Calculated properties

A Ga atom (bonded to 5 O; 3.84 Å from the defect) at an O vacancy holding one H (charge +1; as H on metal; the missing O was bonded to 3 Ga; nearest metals Ga at 1.7 Å, Ga at 1.8 Å, Ga at 2.6 Å, Ga at 3.3 Å and Ga at 3.4 Å) in amorphous Ga-Zn oxide (Ga:Zn = 5:1) was studied in r2SCAN (remark: such values missed their lab check; a learned potential made the glass; includes a lasting rearrangement of the glass), where its ⁷¹Ga quadrupole coupling constant (C_Q) equals 6.3 MHz and its electric field gradient asymmetry parameter equals 0.75.